Rb7AsS2 (Cmcm) by HSE06+D3 => net moment 0.00 μB per atom
YAcO3 (Pnma) by hybrid DFT (HSE06) => net moment 0.00 μB per atom
Sr3Lu4O9 (R32) by DFT (r2SCAN) => net moment 0.00 μB per atom
Ta16CuGe4C8Se8 (P63/mmc) by DFT (r2SCAN) => net moment 0.00 μB per atom
Ti4NiGa10Ge (I4/mmm) by DFT (r2SCAN) => net moment 0.00 μB per atom
germanium arsenide (GeAs) (I41/a) by DFT (r2SCAN) => net moment 0.00 μB per atom
scheelite strontium tungstate (I41/a) by DFT (r2SCAN) => net moment 0.00 μB per atom
RbC9 (P63/mmc) by DFT (r2SCAN) => net moment 0.00 μB per atom
silver sulphide (Ag2S) (Cmcm) by r²SCANh => net moment 0.00 μB per atom
Li3Cu12InTi4Te16 (I-43m) by DFT (r2SCAN) => net moment 0.00 μB per atom
W2MoGeSi5 (I4mm) by DFT (r2SCAN) => net moment 0.00 μB per atom
Hf2Al4C5 (R-3m) by hybrid DFT (HSE06) => net moment 0.00 μB per atom
CsBiHf2S6 (Pnma) by r²SCAN+rVV10 => net moment 0.00 μB per atom
Th5InAs4 (Cmcm) by DFT (r2SCAN) => net moment 0.00 μB per atom
Ba4Be4Ge19 (R3c) by DFT (r2SCAN) => net moment 0.00 μB per atom
Ta4Ag3Al4C2 (Pm) by DFT (r2SCAN) => net moment 0.00 μB per atom
CrTi2O5 (P-1) by r²SCAN+U => net moment 0.00 μB per atom
Au2InBi2 (P63/mmc) by r²SCAN+rVV10 => net moment 0.00 μB per atom
Ag15Cu8Cd(PO4)8 (P1) by DFT (r2SCAN) => net moment 0.00 μB per atom
Mg6B14O25(PO4)Cl (F23) by DFT (r2SCAN) => net moment 0.00 μB per atom
ThMgAl44Si14 (P4/m) by DFT (PBEsol) => net moment 0.00 μB per atom
tetragonal cesium azide by DFT (r2SCAN) => net moment 0.00 μB per atom
LuAgTe2 (P-421m) by r²SCAN+rVV10 => net moment 0.00 μB per atom
MgZnSi2N4 (P21) by hybrid DFT (HSE06) => net moment 0.00 μB per atom